Computed values

[isotropic Eliashberg theory in r2SCAN] HoPt7Ge2 (space group I4/mmm): T_c obtained from the isotropic Eliashberg equations with the r²SCAN functional = 0.0 K
[isotropic Eliashberg theory in r2SCAN] trigonal potassium zirconium nitride KZr5N6 (space group #164): T_c obtained from the isotropic Eliashberg equations with the r²SCAN functional = 13.4 K
[isotropic Eliashberg theory in r2SCAN] Zr2Se3 (space group R-3): T_c obtained from the isotropic Eliashberg equations with the r²SCAN functional = 1.2 K
[isotropic Eliashberg theory in r2SCAN] trigonal B2S3Ta3 (space group #156): T_c obtained from the isotropic Eliashberg equations with the r²SCAN functional = 0.2 K
[isotropic Eliashberg theory in r2SCAN] C15 LaMg2: T_c obtained from the isotropic Eliashberg equations with the r²SCAN functional = 1.0 K; vs measured: superconducting temperature 1.05 K (C15)
[isotropic Eliashberg theory in r2SCAN] MoRe (space group Pm-3m): T_c obtained from the isotropic Eliashberg equations with the r²SCAN functional = 18.0 K; vs measured: MoRe (D8b, P42/mnm): superconducting temperature 7.8 K
[isotropic Eliashberg theory in r2SCAN] rhombohedral thulium sulfide Tm4S3 (space group #166): T_c obtained from the isotropic Eliashberg equations with the r²SCAN functional = 0.2 K
[isotropic Eliashberg theory in r2SCAN] hexagonal lithium scandium titanium boride LiScTiB6 (space group #183): T_c obtained from the isotropic Eliashberg equations with the r²SCAN functional = 4.0 K
[isotropic Eliashberg theory in r2SCAN] orthorhombic intermetallic WRhPd (space group #44): T_c obtained from the isotropic Eliashberg equations with the r²SCAN functional = 0.6 K
[isotropic Eliashberg theory in r2SCAN] Na3BaTa4O12 (space group Im-3): T_c obtained from the isotropic Eliashberg equations with the r²SCAN functional = 0.0 K
[isotropic Eliashberg theory in r2SCAN] tetragonal intermetallic Zr2Nb3In (space group #123): T_c obtained from the isotropic Eliashberg equations with the r²SCAN functional = 11.0 K
[isotropic Eliashberg theory in r2SCAN] hexagonal thorium tin boride Th5Sn3B (space group #193): T_c obtained from the isotropic Eliashberg equations with the r²SCAN functional = 1.4 K
[isotropic Eliashberg theory in r2SCAN] Er2Au2Sn (space group P42/mnm): T_c obtained from the isotropic Eliashberg equations with the r²SCAN functional = 0.1 K